{"compound": "SrBaH2Br4", "space_group": "Pm, #6", "method": "LDA", "remark": "doubtful: it includes the strain energy of another functional's geometry", "energy of mixing from BaHBr2 and SrHBr2 in the Pm structure [meV/atom]": -1.093}